Computed values

When a (11$\bar{2}$0)-oriented surface of CdHgSSe in No. 156 (t$_{film}$ = 8.4 Å) is calculated with PBE, the electron affinity is 4.33 eV.
When Co$_3$NiAl$_4$ in No. 229 is calculated with PBEsol, the volume is 11.4 Å³/atom.
When a neutral Y-site vacancy (10-fold site) in Y$_2$Pt$_2$SiTe in No. 160 (24 atoms per supercell, pure elements as reference) is calculated with PET-OMAD-S (machine-learned potential), the formation energy is 3.70 eV.
We ran PET-OMat-S (machine-learned potential) on WMn2Sn in Fm-3m and found that its formation energy is 0.13 eV/atom.
When Ga substituting for Si in GeSiO4 in Pc (1 in 4) is calculated with LDA, the net spin moment of the cell is 1 μB and the largest spin moment on one atom is 0.157 μB.
When Cd$_3$F$_2$Br$_4$ in No. 139 is calculated with PBEsol, the volume is 29.7 Å³/atom.
We ran PBE on a (11$\bar{2}$0)-oriented surface of Ga$_4$P$_2$AsSb in No. 160 (t$_{film}$ = 4.1 Å) and found that its mean distance to the nearest neighbour is 2.377 Å, its distance between the film's outermost nuclei is 3.087 Å and its shortest distance between two atoms is 2.314 Å.
We ran rev-vdW-DF2 on a (111)-oriented surface of cubic diamond (C) (film thickness: 4.1 Å, termination: H) and found that its electron affinity is 1.59 eV.
We ran r2SCAN on the (001) surface of TiO2-II in Pbcn (9.8 Å film) and found that its calculated smallest direct gap is 2.905 eV. Experiment gives bulk TiO2 (anatase, I41/amd) a smallest direct gap of 3.5 eV.
When a neutral Hf vacancy in HfZr3N4 in R-3m (32-atom cell, from the pure elements) is calculated with PET-OMat-S (machine-learned potential), the formation energy is 2.65 eV.
When a (100)-oriented surface of Al$_2$NP in No. 115 (t$_{film}$ = 16.0 Å) is calculated with PBEsol (remark: doubtful: it includes the strain energy of another functional's geometry), the surface energy is 0.94 J/m2.
We ran PBEsol on the (10-10) surface of CoCuSn2 in P-3m1 (10.3 Å film) and found that its surface energy is 1.25 J/m2.
When a neutral O vacancy (site 2 of 4) in ZrTi3O8 in P2/m (48-atom cell) is calculated with r2SCAN+rVV10, the net spin moment of the cell is 2 μB and the largest spin moment on one atom is 0.252 μB.
We ran PET-OMat-S (machine-learned potential) on CaZnCr$_4$S$_8$ in No. 216 and found that its transverse speed of sound in a polycrystal is 2.371 km/s and its elastic Debye temperature is 295.8 K.
When a sheet of LiO$_4$I in No. 88 (3 ML) is calculated with PBEsol+D3, the mean electron effective mass is 0.73 m_e.
We ran vdW-DF on a (001)-oriented surface of FeCoNi in No. 10 (t$_{film}$ = 6.1 Å) and found that its work function is 4.68 eV.
When the (010) surface of CaCdS2O8 in Amm2 (3.5 Å film) is calculated with revPBE+D3, the ionization energy is 6.86 eV.
We ran PBEsol on the (11-20) surface of PdZnAl4 in R-3m (6.2 Å film) and found that its surface energy is 1.29 J/m2.
We ran PET-OMAD-S+D3(BJ) (machine-learned potential) on a (100)-oriented surface of SrCl$_2$ in No. 58 (t$_{film}$ = 6.6 Å) and found that its surface energy is 0.38 J/m2.
When Al at the Ge position in a sheet of SnGeS$_4$ (doped with 25% aluminum) is calculated with HSE06, the calculated widest gap near the Fermi level is 1.388 eV, the calculated gap between filled and empty levels is 0.255 eV and the largest spin moment on one atom is 0.072 μB.
When Si at the Al position (next to 8 Al and 4 Mg) in MgAl$_3$ in No. 65 (site fraction 1/24) is calculated with PBEsol, the density of states within about 0.4 eV of the Fermi level is 0.353 states/eV per atom.
When MgV$_2$O$_6$ in No. 12 is calculated with PBE, the lattice constant a is 10.11 Å, the lattice constant b is 3.471 Å and the lattice constant c is 7.093 Å.
We ran PBEsol on Mn substituting for Cd in CdS in Imm2 (under -1% of biaxial strain in the (110) plane, 1 in 16) and found that its net spin moment of the cell is 5 μB and its largest spin moment on one atom is 4.071 μB.
When Pb at the Bi position in monoclinic BiSbO$_4$ (doped with 25% lead) is calculated with r2SCAN, the net spin moment of the cell is 1 μB and the largest spin moment on one atom is 0.245 μB.